interstitial H near the interface of SiO2 on Si(001) under 1.5% biaxial tension, 8.2 Å deep in the Si from interface 1, bonds to 2 Si at charge +1 vs. 1 Si at charge -1
functional: HSE06
remark: one site in one model; this method missed its lab check
transition level above valence band of Si (+1/-1): 0.69 eV
transition level below conduction band of Si (+1/-1): 0.19 eV
transition level above valence band of amorphous SiO2 (+1/-1): 4.19 eV
transition level below conduction band of amorphous SiO2 (+1/-1): 3.29 eV

a Si vacancy near the interface of Si4O5N2 on Si(001), 5.0 Å into the Si from interface 2, at a site bonded to 4 Si
functional: HSE06
remark: one site in one model; one charge is only metastable; this method missed its lab check
transition level above valence band of Si (+2/+1): -0.13 eV
transition level below conduction band of Si (+2/+1): 1.26 eV
transition level above valence band of amorphous Si4O5N2 (+2/+1): 2.06 eV
transition level below conduction band of amorphous Si4O5N2 (+2/+1): 3.94 eV